DFT results

Ti₂ZnAl₃ (R3̄m) by r²SCAN -> density 4.337 g/cm³, mean distance to the nearest neighbour 2.662 Å, lattice constant a 5.133 Å, lattice constant c 12.18 Å, mean distance from the Zn site to its 6 nearest neighbours 2.514 Å
BaAs₂ (C2/c) by r²SCAN -> density 5.494 g/cm³, mean distance to the nearest neighbour 2.818 Å, lattice constant a 7.965 Å, lattice constant b 4.660 Å, lattice constant c 9.354 Å, β of the conventional cell 90.44 °
V₃Mn (P4/mmm) by r²SCAN -> density 6.961 g/cm³, mean distance to the nearest neighbour 2.506 Å, lattice constant a 2.891 Å, lattice constant c 5.932 Å, mean distance from the Mn site to its 8 nearest neighbours 2.486 Å
iridium monoboride (Pnma) by GGA-PBEsol -> density 15.18 g/cm³, mean distance to the nearest neighbour 2.095 Å, lattice constant a 5.757 Å, lattice constant b 3.830 Å, lattice constant c 4.030 Å, mean distance from the Ir site to its 7 nearest neighbours 2.327 Å
LuO₂ (C2/m) by GGA-PBEsol -> density 9.531 g/cm³, mean distance to the nearest neighbour 1.957 Å, lattice constant a 6.761 Å, lattice constant b 3.571 Å, lattice constant c 6.003 Å, β of the conventional cell 95.66 °
Pd5Pt (Cmmm) by r²SCAN -> density 13.46 g/cm³, mean distance to the nearest neighbour 2.754 Å, lattice constant a 3.922 Å, lattice constant b 11.69 Å, lattice constant c 3.915 Å, mean distance from the Pd site to its 12 nearest neighbours 2.766 Å
LuSc₃N₄ (P4/mmm) by GGA-PBEsol -> density 6.504 g/cm³, mean distance to the nearest neighbour 2.225 Å, lattice constant a 3.212 Å, lattice constant c 9.056 Å, mean distance from the Lu site to its 6 nearest neighbours 2.287 Å
Ba₃P₂O₂Se₆ (P3̄m1) by r²SCAN -> density 4.444 g/cm³, mean distance to the nearest neighbour 2.138 Å, lattice constant a 7.276 Å, lattice constant c 7.984 Å, mean distance from the Se site to its first shell of neighbours 2.212 Å
Cs₂Rb₂TeHI (Imm2) by HSE06 -> density 3.628 g/cm³, mean distance to the nearest neighbour 3.275 Å, lattice constant a 5.668 Å, lattice constant b 5.713 Å, lattice constant c 19.57 Å, mean distance from Cs to its nearest neighbour 3.365 Å
Li₃MgSc₄Pt₄ (P1̄) by r²SCAN -> density 7.986 g/cm³, mean distance to the nearest neighbour 2.669 Å, lattice constant a 5.129 Å, lattice constant b 6.767 Å, lattice constant c 6.770 Å, mean distance from Mg to its 12 nearest neighbours 2.913 Å
Ca₃STe₂ (I4/mmm) by GGA-PBEsol -> density 3.982 g/cm³, mean distance to the nearest neighbour 2.931 Å, lattice constant a 4.325 Å, lattice constant c 18.17 Å, mean distance from the Ca site to its 6 nearest neighbours 3.053 Å
CoPbF₆ (R3̄) by GGA-PBEsol -> density 5.169 g/cm³, mean distance to the nearest neighbour 1.934 Å, lattice constant a 5.425 Å, lattice constant c 14.38 Å, mean distance from the Co site to its 6 nearest neighbours 1.887 Å